Q: What does PBE give for a neutral Ta-on-Ge antisite in TaTi3Si3Ge (Pmm2) (32-atom cell, from the pure elements)?
A: The E_form is 0.81 eV.